DFT results

Ti6C2O (P42/mnm) was studied in HSE06, where its electronic DOS in a window of about ±0.4 eV centered on the Fermi energy equals 0.380 states/eV per atom.
Cl6 Ga1 Sc1 (#5) was studied in HSE06+D3, where its calculated band gap E_g equals 4.79 eV.